Simulation summary

When amorphous hafnium zirconium lanthanum oxide (Zr/(Hf+Zr+La) = 0.31, La/(Hf+Zr+La) = 0.07) is calculated with r²SCAN+rVV10 (remark: a learned potential made the glass), the density is 7.998 g/cm^3, the E is 147 GPa, the cation coordination number (mean) is 6.55, the mean bond length ⟨d⟩ is 2.153 Å and the formation energy is -3.71 eV per atom.

When amorphous indium germanium zinc oxide (Ge/(In+Ge+Zn) = 0.28, Zn/(In+Ge+Zn) = 0.13) is calculated with r²SCAN+rVV10 (remark: a learned potential made the glass), the density is 6.120 g/cm^3, the E is 99.6 GPa, the cation coordination number (mean) is 5.21, the mean bond length ⟨d⟩ is 2.049 Å and the formation energy is -1.76 eV per atom.

We ran r2SCAN meta-GGA on amorphous Si86B14 oxynitride with 28% N (remark: a learned potential made the glass) and found that its zero-frequency dielectric constant is 4.73.

We ran r²SCAN+rVV10 on amorphous Hf30Sr30Ta24Nb16 oxide (remark: a learned potential made the glass) and found that its density is 6.648 g/cm^3, its E is 90.3 GPa, its cation coordination number (mean) is 6.24, its mean bond length ⟨d⟩ is 2.212 Å and its formation energy is -3.33 eV per atom.

We ran r²SCAN+rVV10 on amorphous Hf38Ba37Zr25 oxide (remark: a learned potential made the glass) and found that its density is 6.602 g/cm^3, its E is 76.1 GPa, its cation coordination number (mean) is 6.32, its mean bond length ⟨d⟩ is 2.369 Å and its formation energy is -3.55 eV per atom.

We ran r2SCAN meta-GGA on amorphous SiMgON (27 at.% Si, 17.2 at.% Mg, 25.1 at.% O and 30.7 at.% N) (remark: a learned potential made the glass) and found that its zero-frequency dielectric constant is 8.69.

When amorphous indium tin aluminum gallium oxide (Sn/(In+Sn+Al+Ga) = 0.15, Al/(In+Sn+Al+Ga) = 0.13, Ga/(In+Sn+Al+Ga) = 0.07) is calculated with r²SCAN with HSE06's shift (remark: a learned potential made the glass), the refractive index at 633 nm is 2.058.

When amorphous Co–Fe–P (54 at.% Co, 22 at.% Fe and 24 at.% P) is calculated with r2SCAN meta-GGA (remark: a learned potential made the glass), the density is 7.675 g/cm^3, the mean coordination number ⟨r⟩ is 12.0, the mean bond length ⟨d⟩ is 2.498 Å and the formation energy is -0.164 eV per atom.

When amorphous zirconium hafnium niobium strontium oxide (Hf/(Zr+Hf+Nb+Sr) = 0.26, Nb/(Zr+Hf+Nb+Sr) = 0.23, Sr/(Zr+Hf+Nb+Sr) = 0.15) is calculated with r²SCAN+rVV10 (remark: a learned potential made the glass), the density is 6.089 g/cm^3, the E is 111 GPa, the cation coordination number (mean) is 6.38, the mean bond length ⟨d⟩ is 2.170 Å and the formation energy is -3.45 eV per atom.

We ran r2SCAN meta-GGA on amorphous Sn62Zn26In12 oxide (remark: a learned potential made the glass) and found that its zero-frequency dielectric constant is 14.7.

When amorphous AlSrLaON (34 at.% Al, 6.8 at.% Sr, 4.5 at.% La, 35 at.% O and 19.7 at.% N) is calculated with r2SCAN meta-GGA (remark: a learned potential made the glass), the zero-frequency dielectric constant is 11.1.

We ran r²SCAN+rVV10 on amorphous Sb19As9Te65Se7 (remark: a learned potential made the glass) and found that its density is 5.678 g/cm^3, its E is 19.5 GPa, its mean coordination number ⟨r⟩ is 2.49, its mean bond length ⟨d⟩ is 2.812 Å and its formation energy is 0.0420 eV per atom.

When amorphous hafnium aluminum oxide (Al/(Hf+Al) = 0.41) is calculated with r²SCAN with HSE06's shift (remark: a learned potential made the glass), the calculated Tauc gap is 5.63 eV and the refractive index at 633 nm is 1.979.

When amorphous aluminum silicon titanium oxide (Si/(Al+Si+Ti) = 0.21, Ti/(Al+Si+Ti) = 0.17) is calculated with r²SCAN with HSE06's shift (remark: a learned potential made the glass), the calculated Tauc gap is 4.39 eV and the refractive index at 633 nm is 1.765.

When amorphous indium tin germanium oxide (Sn/(In+Sn+Ge) = 0.24, Ge/(In+Sn+Ge) = 0.17) is calculated with r²SCAN+rVV10 (remark: a learned potential made the glass), the density is 6.457 g/cm^3, the E is 112 GPa, the cation coordination number (mean) is 5.59, the mean bond length ⟨d⟩ is 2.090 Å and the formation energy is -1.78 eV per atom.

We ran r2SCAN meta-GGA on amorphous Co–Fe–B (77 at.% Co, 12 at.% Fe and 11 at.% B) (remark: a learned potential made the glass) and found that its density is 8.445 g/cm^3, its mean coordination number ⟨r⟩ is 12.4, its mean bond length ⟨d⟩ is 2.464 Å and its formation energy is 0.0624 eV per atom.